| Compound | Space group | Case | Functional | Remark | Result |
|---|---|---|---|---|---|
| an O vacancy with added H near the interface of amorphous La2O3 on amorphous SiO2 | - | 2.4 Å into the amorphous La2O3 from interface 1 | r²SCAN | one site in one model; the glass itself may hold the carrier; a lower electronic state wasn't relaxed; includes a wider rearrangement of the stack; the same calculation in HSE06 missed its lab check | 0/-1 trap level above the valence band edge of amorphous La2O3 3.51 eV |
| h-boron nitride | - | Al_{B}–B_{N} center, at the measured lattice, charge -1, spin 1/2, about Cs symmetry, nucleus: Al with 3 N at 1.77 to 2.05 Å and 1 B at 1.91 Å, part of the defect, 1.91 Å from the atom with the most spin | r2SCAN on HSE06 geometries | - | quadrupole coupling constant CQ(²⁷Al) 19.4 MHz; spin-up minus spin-down electron count in the atom's Voronoi cell 0.122 electrons |
| reaction Si3H8* → SiH3SiH2* + SiH3* on Si-terminated CoSi2(111) precovered with 2.7 Me-amd per nm² | - | 1.49 nm² cell, Me-amd: N,N'-dimethylacetamidinate | harmonic transition-state theory on RPBE//rev-vdW-DF2 | the layer rearranges into a higher form than its reference, and a lower one may exist; the layer has a lower arrangement that the search missed; the barrier may be too high, as the path starts above the reactants' lowest state | log10(k_rev/s⁻¹) at 300 °C, per site at unit coverages -6.6 |
| P21/c Hf0.75Zr0.25O2 with 6.25% of the cations replaced by Al, charge-balanced by O vacancies at 1.56% site concentration | - | σ = 0, single SQS configuration, Hf23Zr7Al2O63 | DFT-LDA | not checked against measurements | average high-frequency dielectric constant ε∞ 4.94 |
| rutile TiO2 | P42/mnm | Ga on Ti's site next to interstitial H, charge -1, spin 1/2, about C1 symmetry, nucleus: O with 3 Ti at 1.89 to 2.04 Å, 2.04 Å from the atom with the most spin | HSE | - | isotropic hyperfine interaction with the oxygen-17 nucleus 5.50 MHz; anisotropic part b of the ¹⁷O hyperfine interaction (A∥ = a_iso + 2b) -2.40 MHz; ¹⁷O quadrupole coupling constant 1.34 MHz; nuclear quadrupole coupling asymmetry η 0.84; spin-up minus spin-down electron count in the atom's Voronoi cell 0.015 electrons; Ns↑ − Ns↓ in the atom's PAW sphere -0.001 electrons |
| O-vacancy defect close to the Al2O3 (amorphous)/ZnO(11-20) heterointerface | - | within a-Al2O3, 5.3 Å beyond interface 1, first shell of 3 Al | HSE | one site in one model; one charge is only metastable; includes a wider rearrangement of the stack; not converged with the cell's size; a lower structure may be missing; this method missed its lab check | +2/0 trap level above the valence band edge of amorphous Al2O3 3.66 eV; thermodynamic transition level (+2/0), energy below the conduction band minimum of amorphous Al2O3 1.78 eV |
| amorphous In-Ga-Zn-O (In:Ga:Zn = 3:2:1) | - | Ga atom (neighbours O at 1.82, 1.83 and 1.88 Å; H at 1.67 Å; nearest metal Ga at 2.78 Å; 1.67 Å from the defect) at an O vacancy holding one H (charge -1; as H on metal; the missing O was bonded to 2 In and 2 Ga; nearest metals Ga at 1.7 Å, Ga at 1.9 Å, In at 2.9 Å, In at 3.4 Å and In at 3.4 Å) | HSE06 on r2SCAN geometries | such values missed their lab check; a learned potential made the glass; it may ionize in a larger cell; metals trap two of the electrons, and in HSE06 such forms are almost never as stable as charge +1; includes a lasting rearrangement of the glass | ⁷¹Ga C_Q -24.7 MHz; asymmetry parameter of the nuclear quadrupole interaction 0.60 |
| amorphous InZnO_x (In/Zn = 1/1) | - | In atom (bonded to 6 O; 3.43 Å from the defect) at interstitial H (charge +1; as a hydroxyl; nearest metals Zn at 2.5 Å, In at 2.6 Å, In at 2.6 Å, In at 2.7 Å and In at 3.1 Å) | r²SCAN | such values missed their lab check, which had only other elements; a learned potential made the glass; includes a lasting rearrangement of the glass | quadrupole coupling constant C_Q of ¹¹⁵In 175 MHz; asymmetry parameter of the nuclear quadrupole interaction 0.84 |
| O on As's site near the interface of Al2O3 on As-terminated In0.5Ga0.5As(001) | - | 4.4 Å into the In0.5Ga0.5As from interface 1, the upper As-terminated (001) face of In0.5Ga0.5As against Al2O3, at a site bonded to 2 Ga + 2 In | HISS | one site in one model; includes a wider rearrangement of the stack; the same calculation in HSE06 missed its lab check | effective correlation energy U (negative for negative-U behavior), charge state 0 -0.39 eV |
| monoclinic hafnium dioxide | P21/c, #14 | C_{O}–Sn_{Hf} center, O site, CN = 4 (Hf), d_avg = 2.20 Å, M = 1 μB (q = -1), 0 μB (q = -2) | HSE | one charge is never the lowest (negative U); the host also self-traps holes; such energies were too low in their lab check | vertical emission energy for radiative hole capture at charge state -2 2.05 eV; vertical hole photoionization energy of the defect in charge state -1 4.01 eV |
| P21/c ZrO2 with 6.25% of the cations replaced by Tm, charge-balanced by O vacancies at 1.56% site concentration | - | σ = 0, single SQS configuration, Zr30Tm2O63 | HSE | - | εr^S (static, mean) 19.0; lowest principal clamped static permittivity ε^S 16.2; intermediate principal value of the clamped static dielectric tensor 19.8; ε_max^S (static, largest principal value) 21.1 |
| 4H-silicon carbide | - | Cl_{C}–V_{Si} center, hexagonal C site plus cubic (k) Si site, M(q = 0) = 1 μ_B, M(q = -1) = 0 μ_B | r²SCAN | from an extrapolated curve; such barriers missed their lab check, and real ones can be far lower | ΔEb for hole capture, q = -1 (classical, from potential energy curves along the configuration coordinate) 2.32 eV |